Calculated properties

Calculations on BaMgC<sub>2</sub>O<sub>6</sub> (space group R-3m) (+1.5% (10-10) biaxial strain) with DFT (PBE) yield an orientationally averaged effective hole mass (harmonic average) of 1.885 m_e, an E<sub>strain</sub> of 1.987 meV/atom and a mean in-plane stress (negative in compression) of 1.904 GPa. Calculations on MoSeTe (space group R3m) (+6.75% shear strain between [1-100] and [11-20]) with GW (G0W0 from PBE) yield a computed minimum direct band gap of 1.530 eV.